{"formula": "Au7Ni2", "sg": "P-31m", "case": "-1.5% axial strain along [1-100] at fixed cross-section", "xc": "HSE06", "DOS near E_F (about ±0.2 eV) [states/eV per atom]": 0.381, "E_strain [meV atom⁻¹]": 2.562, "axial stress under uniaxial loading (tensile positive) [GPa]": -3.446}
{"formula": "Sn2TaZrO6", "sg": "R3m", "xc": "r²SCAN", "DOS near E_F (about ±0.2 eV) [states/eV per atom]": 0.490}
{"formula": "Sn4C2TeSe", "sg": "P-6m2", "xc": "rVV10", "DOS near E_F (about ±0.2 eV) [states/eV per atom]": 0.434}
{"formula": "MnSn", "sg": "C2/m", "xc": "HSE06", "DOS near E_F (about ±0.2 eV) [states/eV per atom]": 0.397, "DOS spin polarization near E_F [%]": -17.12, "maximum local spin moment [μB]": 4.367}
{"formula": "Fe2Co3Pt2Ni", "sg": "Pmm2", "xc": "LDA", "DOS near E_F (about ±0.2 eV) [states/eV per atom]": 1.042, "DOS spin polarization near E_F [%]": -64.48, "maximum local spin moment [μB]": 2.774}
{"formula": "AlB2-type NbB2", "sg": "P6/mmm", "xc": "LDA", "DOS near E_F (about ±0.2 eV) [states/eV per atom]": 0.333, "⟨v_F⟩ [10⁵ m/s]": 8.375}
{"formula": "Hf6GeSi", "sg": "Pm-3", "xc": "r²SCAN+rVV10", "DOS near E_F (about ±0.2 eV) [states/eV per atom]": 1.078}
{"formula": "Hf2InN", "sg": "P6_3/mmc", "xc": "HSE12", "DOS near E_F (about ±0.2 eV) [states/eV per atom]": 0.244}
{"formula": "BiVCl6", "sg": "R-3", "xc": "PBEsol", "DOS near E_F (about ±0.2 eV) [states/eV per atom]": 0.692, "DOS spin polarization near E_F [%]": 100, "maximum local spin moment [μB]": 1.805}
{"formula": "NiAg2CuO4", "sg": "P2/m", "xc": "PBEsol+SOC", "DOS near E_F (about ±0.2 eV) [states/eV per atom]": 0.598, "maximum local spin moment [μB]": 0.632, "maximum magnitude of the site-projected orbital moment [μB]": 0.052}
{"formula": "BaCaPd2Si2", "sg": "P4mm", "case": "fixed BaCaNi2Si2 cell", "xc": "r²SCAN", "DOS near E_F (about ±0.2 eV) [states/eV per atom]": 0.608}
{"formula": "AgCuBi", "sg": "I4/mmm", "case": "uniaxial strain ε = -1.2% along [100]", "xc": "TPSS", "DOS near E_F (about ±0.2 eV) [states/eV per atom]": 0.426}
{"formula": "Y2BiO2", "sg": "I4/mmm", "case": "at 2.5 GPa", "xc": "HLE17", "DOS near E_F (about ±0.2 eV) [states/eV per atom]": 0.130}
{"formula": "Nb2TaSiGe5", "sg": "C2", "case": "+2.4% biaxial strain in the (001) plane", "xc": "HSE03+SOC", "DOS near E_F (about ±0.2 eV) [states/eV per atom]": 0.333}
{"formula": "Er3Co2Zn", "sg": "P4/mmm", "xc": "PBEsol", "DOS near E_F (about ±0.2 eV) [states/eV per atom]": 2.000, "DOS spin polarization near E_F [%]": -71.80, "maximum local spin moment [μB]": 2.575}
{"formula": "HfTa4", "sg": "Fmmm", "case": "fixed TiTa4 cell", "xc": "PBEsol", "DOS near E_F (about ±0.2 eV) [states/eV per atom]": 1.386}
{"formula": "HfFeCo4", "sg": "F-43m", "xc": "PBEsol", "DOS near E_F (about ±0.2 eV) [states/eV per atom]": 1.093, "DOS spin polarization near E_F [%]": -62.39, "maximum local spin moment [μB]": 2.768}
{"formula": "Cr5Ir", "sg": "P4/mmm", "case": "(100) in-plane biaxial strain of -1%", "xc": "r²SCAN", "remark": "doubtful", "DOS near E_F (about ±0.2 eV) [states/eV per atom]": 0.768, "DOS spin polarization near E_F [%]": 86.90, "maximum local spin moment [μB]": 2.712, "E_strain [meV atom⁻¹]": 2.279, "half-trace of the in-plane stress tensor (compression negative) [GPa]": -3.023}
{"formula": "PtNi2Ge4", "sg": "R-3m", "case": "+2.4% biaxial strain in the (0001) plane", "xc": "HSE06", "DOS near E_F (about ±0.2 eV) [states/eV per atom]": 0.265, "E_strain [meV atom⁻¹]": 15.02, "half-trace of the in-plane stress tensor (compression negative) [GPa]": 6.324}
{"formula": "ScAuPd4", "sg": "F-43m", "xc": "MS0", "DOS near E_F (about ±0.2 eV) [states/eV per atom]": 0.522}
{"formula": "K2ZrTaO6", "sg": "Fm-3m", "xc": "HSE06", "DOS near E_F (about ±0.2 eV) [states/eV per atom]": 0.442, "G_H [GPa]": 98.76, "Young's modulus (Voigt–Reuss–Hill average) [GPa]": 248.8, "elastic modulus C11 [GPa]": 372.9, "elastic modulus C12 [GPa]": 71.96, "elastic modulus C44 [GPa]": 74.04}
{"formula": "HfIr3", "sg": "Pm-3m", "xc": "HISS", "DOS near E_F (about ±0.2 eV) [states/eV per atom]": 0.411, "⟨v_F⟩ [10⁵ m/s]": 6.656}
{"formula": "TaMnAl2", "sg": "P4/mmm", "xc": "PBEsol+SOC", "DOS near E_F (about ±0.2 eV) [states/eV per atom]": 0.528, "maximum local spin moment [μB]": 2.062, "maximum magnitude of the site-projected orbital moment [μB]": 0.043}
{"formula": "PdNiGe2", "sg": "P2_1/m", "case": "at 12 GPa", "xc": "LDA", "DOS near E_F (about ±0.2 eV) [states/eV per atom]": 0.312}
{"formula": "SrNiPdSi", "sg": "P-3m1", "xc": "HSE06", "DOS near E_F (about ±0.2 eV) [states/eV per atom]": 0.428}
{"formula": "TaWCN", "sg": "P3m1", "xc": "r²SCAN", "DOS near E_F (about ±0.2 eV) [states/eV per atom]": 0.364}
{"formula": "L12 FePd3", "sg": "Pm-3m", "case": "at 5 GPa", "xc": "LDA", "DOS near E_F (about ±0.2 eV) [states/eV per atom]": 1.133, "DOS spin polarization near E_F [%]": -55.36, "maximum local spin moment [μB]": 3.098, "measured": "FePd3 (Cu3Au type, Pm-3m) at ambient pressure: ordered moment 2.86 μB (for Fe)"}
{"formula": "Pt4Ni5", "sg": "I4/mmm", "xc": "optPBE-vdW", "DOS near E_F (about ±0.2 eV) [states/eV per atom]": 1.667, "DOS spin polarization near E_F [%]": -48.07, "maximum local spin moment [μB]": 0.678}
{"formula": "Ge2Si5C", "sg": "P3m1", "xc": "GFN1-xTB (tight binding)", "DOS near E_F (about ±0.2 eV) [states/eV per atom]": 0.065}
{"formula": "Co3Ag2Cu2", "sg": "Cm", "case": "at 10 GPa", "xc": "PBEsol", "DOS near E_F (about ±0.2 eV) [states/eV per atom]": 0.865, "DOS spin polarization near E_F [%]": -63.51, "maximum local spin moment [μB]": 1.567}
{"formula": "Ta", "sg": "Fd-3m", "xc": "TM", "DOS near E_F (about ±0.2 eV) [states/eV per atom]": 1.086}
{"formula": "Y4Ir3Au", "sg": "P4/mmm", "case": "at 6 GPa", "xc": "HSE06", "remark": "doubtful", "DOS near E_F (about ±0.2 eV) [states/eV per atom]": 0.332}